Calculated properties

an O vacancy with added 2 H near the interface of amorphous HfO2 on amorphous Al2O3, 0.1 Å into the amorphous Al2O3 from interface 1 | TASK (remark: one site in one model; shallow levels aren't counted; the passivant doesn't stay bonded at the defect; the defect moves or rebonds away from this site; a nearby site is lower; a lower state of another sort isn't counted; its depth differs with its charge) | stable charge with the Fermi level at the VBM of amorphous HfO2 4 e | stable charge with the Fermi level at the CBM of amorphous HfO2 0.00 e